First-principles data

| Crystal | Space group | System | Theory | Remark | Result |
|---|---|---|---|---|---|
| orthorhombic Al2 Ni1 Y1 | #63 | - | PBEsol | doubtful: the average over energy may be far from the value at the Fermi level itself, and can even change the other way | density of states within about 0.2 eV of the Fermi level 0.466 states/eV per atom |
| monoclinic Ca3 Co1 O6 | #12 | - | LDA | - | density of states within about 0.2 eV of the Fermi level 0.635 states/eV per atom; spin polarisation near the Fermi level -97.73 %; largest spin moment on one atom 1.380 μB |
| TaPtCu4 | F-43m | - | HSE06 | - | density of states within about 0.2 eV of the Fermi level 0.382 states/eV per atom |
| tetragonal Al1 Cu3 | #139 | - | PBEsol | - | density of states within about 0.2 eV of the Fermi level 0.318 states/eV per atom; mean Fermi velocity 9.495 10⁵ m/s; Drude plasma energy (mean over directions) 8.379 eV; Drude plasma energy (in the basal plane) 8.551 eV; Drude plasma energy (along c) 8.023 eV; resistivity times mean free path, ρλ (mean over directions) 7.353 10⁻¹⁶ Ω m² |
| tetragonal In1 Pd2 Ti1 | #123 | - | r2SCAN-L | - | density of states within about 0.2 eV of the Fermi level 0.590 states/eV per atom; mean Fermi velocity 3.381 10⁵ m/s |
| orthorhombic ruthenium diboride | - | shear strain of +1.5% between the [001] and [100] directions | PBEsol | - | density of states within about 0.2 eV of the Fermi level 0.213 states/eV per atom; energy relative to the unstrained cell 0.604 meV/atom; shear stress 1.488 GPa |
| Au4Ag2ZnCd | I4/mmm | - | BLYP | - | density of states within about 0.2 eV of the Fermi level 0.284 states/eV per atom |
| tetragonal Co3 Ga4 Ti1 | #123 | - | HISS | - | density of states within about 0.2 eV of the Fermi level 0.191 states/eV per atom |
| CoNiTe2O2 | P4mm | +2.4% biaxial strain in the (001) plane | PBEsol+SOC | - | density of states within about 0.2 eV of the Fermi level 0.714 states/eV per atom; largest spin moment on one atom 0.492 μB; largest orbital moment on one atom, in size 0.077 μB |
| tetragonal Pd1 Ti3 | #139 | - | TPSS | doubtful: the average over energy may be far from the value at the Fermi level itself, and can even change the other way | density of states within about 0.2 eV of the Fermi level 1.557 states/eV per atom |
| tetragonal Ba1 Sc1 Si1 | #129 | - | revTPSS | - | density of states within about 0.2 eV of the Fermi level 0.999 states/eV per atom |
| tetragonal Cd1 Zn2 Zr1 | #123 | in the MgZrZn2 lattice | r2SCAN | - | density of states within about 0.2 eV of the Fermi level 0.394 states/eV per atom; mean Fermi velocity 6.600 10⁵ m/s; Drude plasma energy (mean over directions) 5.324 eV; Drude plasma energy (in the basal plane) 5.209 eV; Drude plasma energy (along c) 5.547 eV; resistivity times mean free path, ρλ (mean over directions) 12.61 10⁻¹⁶ Ω m² |
| ScAgPb | F-43m | - | LDA | - | density of states within about 0.2 eV of the Fermi level 0.148 states/eV per atom |
| antiperovskite Lu3AlC | #221 | - | HSEsol | - | density of states within about 0.2 eV of the Fermi level 0.095 states/eV per atom |
| MgYIr2Ga2 | P-3m1 | -2% biaxial strain in the (0001) plane | r2SCAN+D3(BJ)-ATM+SOC | - | density of states within about 0.2 eV of the Fermi level 0.266 states/eV per atom; energy relative to the unstrained cell 14.88 meV/atom; mean in-plane stress, positive in tension -7.018 GPa |
| cubic tungsten carbide | #225 | in the TiC lattice | SCAN | - | density of states within about 0.2 eV of the Fermi level 0.488 states/eV per atom |
| CrB-type nickel monoboride | - | under uniaxial strain of -4.5% in the [010] direction | PBEsol | - | density of states within about 0.2 eV of the Fermi level 0.320 states/eV per atom; mean Fermi velocity 4.269 10⁵ m/s; energy relative to the unstrained cell 21.79 meV/atom; uniaxial stress, positive in tension -20.55 GPa |
| orthorhombic Ir3 Mg1 | #44 | (001) in-plane biaxial strain of -1.5% | HSE06 | - | density of states within about 0.2 eV of the Fermi level 0.340 states/eV per atom; mean Fermi velocity 7.416 10⁵ m/s; energy relative to the unstrained cell 11.58 meV/atom; mean in-plane stress, positive in tension -8.885 GPa |
| rhombohedral Ba1 Cu1 | #166 | - | r2SCAN | - | density of states within about 0.2 eV of the Fermi level 0.660 states/eV per atom; Drude plasma energy (along c) 2.638 eV; resistivity times mean free path, ρλ (mean over directions) 37.06 10⁻¹⁶ Ω m²; resistivity times mean free path, ρλ (in the basal plane) 38.31 10⁻¹⁶ Ω m²; resistivity times mean free path, ρλ (along c) 34.77 10⁻¹⁶ Ω m² |
| TaNbN | P4/nmm | - | TPSS | - | density of states within about 0.2 eV of the Fermi level 0.597 states/eV per atom |
| tetragonal Ge2 Nb2 Sc1 Y1 | #99 | - | LDA (VWN) | - | density of states within about 0.2 eV of the Fermi level 1.071 states/eV per atom |
| monoclinic ordered C2Si0.5Ge2.5 | #8 | - | r2SCAN | - | density of states within about 0.2 eV of the Fermi level 0.086 states/eV per atom |
| tetragonal In1 Rh2 Ti1 | #123 | - | HSEsol | - | density of states within about 0.2 eV of the Fermi level 0.398 states/eV per atom; mean Fermi velocity 5.034 10⁵ m/s |
| orthorhombic As3 S1 Sc4 | #65 | +2% equibiaxial strain in (001), other strain components zero | r2SCAN | - | density of states within about 0.2 eV of the Fermi level 0.247 states/eV per atom; energy relative to the unstrained cell 10.92 meV/atom; mean in-plane stress, positive in tension 4.196 GPa |